Calculated properties

Compound  Symmetry  System  Theory  Remark  E_f (Zr-rich) [eV]  E_f (Si-rich) [eV]
ZrSi2  Cmcm  neutral Si vacancy, rich limits set by the pure elements or spontaneous vacancies, ignoring other compounds  r2SCAN  not checked against measurements  0.00  0.79